Computed values

AuGa, (001) film, about 13 Å thick, with Al for the outermost Ga / RPBE / density of states within about 0.2 eV of the Fermi level: 0.344 states/eV per atom
MgCdZnO3 [Cm], (010) surface, 6.6 Å film / r2SCAN+D3(BJ) (remark: doubtful: it includes the strain energy of another functional's geometry) / surface energy: 1.31 J/m²
intermetallic AgInSn [#38] / r2SCAN meta-GGA (remark: doubtful: it includes the strain energy of another functional's geometry) / energy of formation: 0.06 eV per atom
Al5BN6 [#146], Si substituting for B, substitution level 1/4 / DFT (PBEsol) / substitution energy: 1.26 eV
hafnium titanium silicide (HfTiSi2) [#26], (010) face, film thickness 15.3 Å / vdW-DF-cx / density of states within about 0.2 eV of the Fermi level: 0.594 states/eV per atom
Hf3SnSe2S6, sheet / HSE06 hybrid DFT / ionization potential: 6.88 eV
cesium indium bismuth chloride (Cs2InBiCl6) [#225] / PET-OMat-S (machine-learned potential) / energy of formation: -1.59 eV per atom
Tl3AsSeS2 [Cm] / PET-MAD-S 1.6 (machine-learned potential) / bulk modulus: 18 GPa
In2GaSbAs2 [#156], Zn substituting for Ga, substitution level 1/4 / PET-MAD-S 1.6 (machine-learned potential) / substitution energy: 0.46 eV
TiSiO4(100) surface [#12], film thickness 8.9 Å / r2SCAN meta-GGA / mean distance to the nearest neighbour: 1.783 Å / distance between the film's outermost nuclei: 7.480 Å / shortest distance between two atoms: 1.674 Å
In4AlAs4Sb [#8], neutral As-site vacancy (site 4 of 4), cell size N_atoms = 30 / DFT (PBEsol) / mean outward shift of the defect site's first shell of neighbours: -0.338 Å / largest shift of a host atom: 0.485 Å
niobium molybdenum sulfide (NbMoS4) [#8], P substituting for S (site 3 of 4), substitution level 1/24 / PET-MAD-S 1.6 (machine-learned potential) (remark: doubtful: it includes the strain energy of another functional's geometry) / substitution energy: 1.74 eV
willemite-II Si3N4 [I-43d], Sb substituting for Si, 1 in 12 / DFT-LDA (remark: doubtful) / net spin moment of the cell: 0.153 μB / largest spin moment on one atom: 0.018 μB
scandium gallium nitride (ScGaN2) [#156] / DFT (PBE) / volume: 13.2 Å³ per atom
BiCuSeO(100) surface [#129], film thickness 3.9 Å / HSE06 hybrid DFT / electron affinity: 3.00 eV
AgBS2 [#122], Pb substituting for Ag, with 12.5% lead / DFT (PBE) / calculated widest gap near the Fermi level: 1.312 eV / calculated gap between filled and empty levels: 0.000 eV
TaWS3Se [P3m1], P substituting for Se, 1 in 4 / PBE+D3(BJ) / lattice constant a: 3.261 Å / lattice constant c: 12.07 Å / mean distance from the doped site to its 3 nearest neighbours: 2.425 Å / change in volume per atom: -0.782 %
theta-TaN(11-20) surface, film thickness 4.4 Å / DFT (PBE) (remark: doubtful: it includes the strain energy of another functional's geometry) / surface energy: 3.19 J/m²
SiSeS [#24] / HSE06 hybrid DFT (remark: doubtful: it includes the strain energy of another functional's geometry) / energy of mixing from SiS2 and SiSe2 in the I-42d structure: 7.250 meV/atom
CoPtGeSi [P21], (100) surface, 4.8 Å film / MS2 / density of states within about 0.2 eV of the Fermi level: 0.813 states/eV per atom
HfTi3 [P4/mmm], (110) surface, 10.6 Å film / DFT (PBEsol) (remark: doubtful: it includes the strain energy of another functional's geometry) / surface energy: 1.71 J/m²
SiGe4C [#8] / DFT (PBEsol) / energy of formation: 0.36 eV per atom
orthorhombic ZnSiN2 [#33] / DFT-LDA / volume: 10.1 Å³ per atom
niobium tungsten selenide (NbW3Se8) [#25], neutral Se-site vacancy (site 4 of 4), 24 atoms per supercell, pure elements as reference / r2SCAN+rVV10 / defect formation energy: 2.94 eV